Computed values

Within DFT-r2SCAN, TiAs in P63/mmc is found to have an E_f of -1.06 eV/atom.

the 1L PtTe2/TaS2 interface was studied in r2SCAN+rVV10 with HSE06 band edges (remark: this method failed a lab check: a barrier's change between two contacts, against spectra), where its φ_Bn equals 1.05 eV and its φ_Bp equals -0.404 eV.

Within a dielectric-dependent hybrid with spin–orbit coupling, the β-Al1.25Ga0.75O3/β-AlIn0.25Ga0.75O3 heterojunction on a (010) β-Ga2O3 substrate is found to have a conduction band offset ΔE_c (positive if lower in β-Al1.25Ga0.75O3) of -0.655 eV, a calculated band gap E_g of β-Al1.25Ga0.75O3 of 6.37 eV and a calculated band gap E_g of β-AlIn0.25Ga0.75O3 of 5.73 eV.

Within r2SCAN+rVV10 with HSE06 band edges, a film of cubic RuTe2 (100) on TiO2 (100) (P4_2/mnm), coincidence cell 2 is found to have a valence band offset ΔE_v (positive if lower in TiO2) of 2.14 eV and a conduction band offset ΔE_c (positive if lower in TiO2) of -0.533 eV.

a film of cubic Mg3P2 (110) on tetragonal CuInSe2 (110) was studied in r2SCAN+rVV10 with HSE06 band edges, where its valence band offset ΔE_v (positive if lower in CuInSe2) equals -0.540 eV and its conduction band offset ΔE_c (positive if lower in CuInSe2) equals 0.950 eV.

TiSi2 (111) (Fddd) on a tetragonal SnO2 (100) substrate, coincidence cell 2 was studied in r2SCAN+rVV10 (remark: this method failed a lab check: work of separation), where its ideal work of separation equals 2.37 J/m^2.

Within r2SCAN+rVV10 with HSE06 band edges, a film of tetragonal InPS4 (100) on cubic InAs (100) is found to have a valence band offset ΔE_v (positive if lower in InAs) of -1.33 eV and a conduction band offset ΔE_c (positive if lower in InAs) of 1.85 eV.

a film of monoclinic Sr2B2O5 (001) on cubic KMgF3 (110) was studied in r2SCAN+rVV10 with HSE06 band edges, where its valence band offset ΔE_v (positive if lower in KMgF3) equals 2.34 eV and its conduction band offset ΔE_c (positive if lower in KMgF3) equals -1.29 eV.

Within r2SCAN+rVV10, Fm-3m Ag(100) on R-3m AgInO2(01-12) (remark: this method failed a lab check: work of separation) is found to have an ideal work of separation of 1.22 J/m^2.

Within r2SCAN+rVV10, orthorhombic GeF2 (100) on an orthorhombic NdRhO3 (100) substrate is found to have an ideal work of separation of 1.55 J/m^2, a shortest nearest-neighbour distance across the interface of 1.85 Å and a potential step due to the interface dipole of 0.567 eV.

rocksalt MgSe in Fm-3m was studied in DFT-r2SCAN, where its volume per atom equals 20.5 Å^3/atom.

Within r2SCAN+rVV10, hexagonal Co (0001) on a tetragonal AlInAs2 (100) [zincblende (110)] substrate (remark: this method failed a lab check: work of separation) is found to have an ideal work of separation of 2.07 J/m^2.